Calculated properties

We ran r²SCAN on HSE06 geometries on the S(N)–C(N) pair in wurtzite AlN (space group P63mc, No. 186) (charge +1, spin 1/2, about Cs symmetry, nucleus: Al with 2 N at 1.84 Å, 1 C at 1.94 Å and 1 S at 2.30 Å, 1.94 Å from the atom with the most spin) (remark: the isotropic part lacks core polarization) and found that its a_iso(²⁷Al) is 36.7 MHz and its ²⁷Al dipolar hyperfine coupling b (A_∥ = a_iso + 2b) is 8.82 MHz.
When In on Sn's site next to In on Sn's site in rutile SnO2 (space group P42/mnm) (charge -1, spin 1/2, about Cs symmetry, nucleus: In with 6 O at 2.09 to 2.25 Å, part of the defect, 2.25 Å from the atom with the most spin) is calculated with HSE06, the NQCC of ¹¹⁵In is 146 MHz, the EFG asymmetry parameter η is 0.26, the atomic spin population (Voronoi partitioning) is -0.004 electrons, the s-orbital spin population in the atom's PAW sphere is -0.002 electrons, the p-projected spin magnetization within the atom's PAW sphere is -0.005 electrons and the integrated d spin density inside the atomic PAW sphere is -0.001 electrons.
We ran HSE06 on O(Se) in ordered Mg0.25Zn0.75Se (space group P-43m, No. 215) (an ordered alloy) and found that its single stable charge state of the dopant is 0.00 e.
When heavily Tl-doped 4H-SiC (P6_3mc) with 2.78% substitution on the Si sublattice (1.3×10²¹ cm⁻³) (periodic array of neutral dopants, site beside 4 C (hexagonal), at the undoped r2SCAN lattice, site symmetry 3m) is calculated with r2SCAN (remark: not checked against measurements; another form is close in energy, and other methods may prefer it), the mean nearest-neighbour distance of thallium is 2.162 Å, the minimum nearest-neighbour distance of Tl is 2.144 Å, the d_max(Tl–NN) is 2.168 Å, the deviation of the thallium position from the ideal site is 0.03 Å, the total magnetization per dopant atom is 0.78 μB and the mean NN distance d_NN of the replaced atom (undoped host) is 1.888 Å.
When the Sr(Hf)–Sn(Hf) pair in monoclinic HfO2 (space group P21/c, No. 14) (charge -1, spin 1/2, about C1 symmetry, nucleus: O with 1 O at 2.12 Å and 3 Hf at 2.14 to 2.19 Å, with the most spin) is calculated with r²SCAN on HSE06 geometries (remark: this charge is never the stable one; in a test radical the isotropic part was over 25% off the all-electron value), the isotropic ¹⁷O hyperfine constant A_iso is -97.4 MHz and the ¹⁷O dipolar hyperfine coupling T (A∥ = a_iso + 2T) is -83.0 MHz.
We ran PBE0-D3(BJ)/SMD//B3LYP-D4 on the combined attack of H3PO4 and H3O⁺ on a SiF3-OSiH3 cluster representing SiO2 with Si–O bond rupture in aqueous medium (3 further explicit waters, etchant at 1 mol/L, its parts already together, associative path) (remark: this method missed its lab check) and found that its reactant-complex free energy at 25 °C, referenced to the free reactants is 35.0 kJ mol⁻¹, its relative Gibbs energy of TS1 (Si-O formation, 25 °C, separated reactants taken as zero) is 45.7 kJ mol⁻¹, its ΔG(INT1, adduct) at 25 °C relative to separated reactants is 26.1 kJ mol⁻¹, its G_rel of the 2nd TS (H transfer, 25 °C, reference: reactants at infinite separation) is 42.6 kJ mol⁻¹, its ΔG of the second intermediate vs. separated reactants (adduct, 25 °C) is 41.8 kJ mol⁻¹ and its Gibbs free energy change from the separated reactants to the product complex at 25 °C is 37.3 kJ mol⁻¹.
When Nb3 cluster adsorbed on the bare (100) surface of distorted cubic TaN (lowest flat-lying form) is calculated with PBEsol (remark: a soft, vacancy-free slab, unlike the real crystal), the shortest Nb-Nb bond length in the cluster is 2.55 Å, the nearest-neighbour distance to surface N is 2.01 Å, the Q_Bader of the cluster is 0.86 e, the net spin magnetization of the cluster by Hirshfeld partitioning is 0.0 μB and the cluster–support adhesion energy, E_adh (gas-phase cluster fixed in the adsorbed geometry as reference, positive for binding) is 11.59 eV.
When the etch step COF2(g) → COF (on 1 Ge) + F (on 1 Ge) (COF2 breaking its C-F bond) on bare Ge(111), with adatoms and rest atoms (2×2) (1.66 nm² cell) is calculated with r²SCAN+rVV10 (remark: not checked against measurements; other bonds change too), the activation energy, E_a, relative to an intermediate is 0.60 eV, the energy of the transition state with respect to the infinitely separated reactants is -0.07 eV, the backward activation energy E_a,b is 1.50 eV and the effective barrier (largest energy rise from an earlier to a later state along the pathway) is 0.60 eV.
We ran PBEsol on r²SCAN geometries on an added Ru atom in a-TeO2 (charge +3, Fermi level at mid-gap, mean over cells' lowest sites) (remark: not checked against measurements; a learned potential made the glass) and found that its E_sol (ref. bulk Ru) is 1.71 eV and its dissolution energy with respect to a free Ru atom is -6.05 eV.
When a C atom (in CH3; bonded to 3 H, and to Si of the surface) of reacted AlMe2Cl (split into CH3AlCl2 (with Cl from the slab, on Cl) and CH3 (on Si)) on Si0.5Ge0.5(100)-(2×1) with the dangling bond of every dimer atom saturated by one Cl (coverage 0.82 per nm²) is calculated with r²SCAN+rVV10 (remark: one random arrangement of the alloy; other products may be lower), the C-H bond distance is 1.09 Å, the C–Si(surf) bond length is 1.86 Å and the height above the topmost non-hydrogen atom of the adsorbate-free surface is -0.1 Å.
When the V(O)–Sc(Mg) pair in periclase (MgO) (in its lowest form at each charge) is calculated with HSE06 (remark: the supercell may bias an open shell's anisotropy; not checked against measurements), the P_min (q = 0), lowest principal value of the elastic dipole tensor P_ij (P > 0 for expansion) is 6.5 eV, the middle principal value of the elastic dipole tensor P_ij at q = 0 (positive = expands the crystal) is 7.0 eV and the largest principal value of the elastic dipole tensor in charge state 0 (positive for lattice expansion) is 10.5 eV.
When antipolar orthorhombic (Pbca) HfO2 with In on 6.25% of the cation sites and compensating vacancies on 1.56% of the O sites (clamped to the polar phase's (001) plane at -2% biaxial strain, in its own lowest orientation, one quasi-random Hf30In2O63 cell) is calculated with HSE06 on r²SCAN+rVV10 geometries (remark: not checked against measurements), the energy relative to the polar orthorhombic Pca2_1 film is -47.3 meV per formula unit.